4H-Ag (space group #194) by PBE -> density of states within about 0.2 eV of the Fermi level 0.272 states/eV per atom, mean Fermi velocity 13.59 10⁵ m/s
ScYAl2O6 (space group P4/mmm), at 20 GPa by PBEsol -> lattice constant a 3.555 Å, lattice constant c 7.105 Å, density 5.250 g/cm³, mean distance to the nearest neighbour 1.918 Å, mean distance from the Sc site to its 12 nearest neighbours 2.498 Å
NiPtK₄ (space group #166), uniaxial strain ε = +2% along [11̄00] by PBEsol -> lattice constant c 26.13 Å, density 3.137 g/cm³, mean distance to the nearest neighbour 3.227 Å, shortest distance from Ni to its first shell of neighbours 3.291 Å, longest distance from Ni to its first shell of neighbours 3.350 Å, mean transverse strain -0.644 %
ordered NiGe₀.₅Si₀.₅ (space group #4) by PET-OMat-S (machine-learned potential) -> energy of formation -0.26 eV per atom
Cd3B2Sn3C2 (space group P-6m2) by PET-OMAD-S (machine-learned potential) (remark: without LO-TO splitting) -> top optical phonon 555 cm⁻¹
CSi₃ (space group #156) by PBE -> volume 14.8 Å³ per atom
3C-SiC, uniaxial strain ε = -0.5% along [001] by vdW-DF-cx -> lowest optical phonon at the zone centre (negative if imaginary) 803.2 cm⁻¹
NiAs-type TiAs (space group #194) by PBEsol -> density 5.949 g/cm³, mean distance to the nearest neighbour 2.579 Å, lattice constant a 3.608 Å, lattice constant c 6.081 Å, mean distance from the Ti site to its 8 nearest neighbours 2.694 Å [measured: a = 3.64, c = 6.15 Å (β, NiAs type)]
VHfTe₄ (space group #10) by r²SCAN -> density of states within about 0.2 eV of the Fermi level 0.344 states/eV per atom, spin polarisation near the Fermi level 44.87 %, largest spin moment on one atom 1.777 μB
ordered Ta₀.₂Nb₀.₈N (space group #12) by r²SCAN -> lattice constant a 10.41 Å, lattice constant b 3.066 Å, lattice constant c 7.762 Å, density 9.542 g/cm³, mean distance to the nearest neighbour 2.165 Å, β of the conventional cell 119.0 °
hexagonal ZnS by GW (G0W0 from PBE) -> calculated band gap 3.16 eV [measured: band gap 3.91 eV (2H, 2 K, gap at Gamma)]
AlNi (space group #166), keeping the NiPt lattice by PBE -> density of states within about 0.2 eV of the Fermi level 0.766 states/eV per atom, mean Fermi velocity 3.899 10⁵ m/s, Drude plasma energy (mean over directions) 5.577 eV, Drude plasma energy (in the basal plane) 5.107 eV, Drude plasma energy (along c) 6.414 eV, resistivity times mean free path, ρλ (mean over directions) 8.432 10⁻¹⁶ Ω m²
Ti₂BiNaO₆ (space group #146), uniaxial strain ε = -0.8% along [0001] by PET-MAD-S 1.6 (machine-learned potential) -> energy relative to the unstrained cell 0.375 meV/atom, uniaxial stress, positive in tension -1.284 GPa
NiPdPtFe (space group #47), (001) biaxial strain, ε = -3.6% by EAM (force field) -> energy relative to the unstrained cell 20.99 meV/atom, mean in-plane stress, positive in tension -7.795 GPa
SnCoCuAg (space group #216), keeping the AgCuAuSn lattice by rSCAN -> net moment 0.46 μB per atom
PdCa₄O₆ (space group #167) by HSE06@PBE -> calculated smallest direct gap 3.492 eV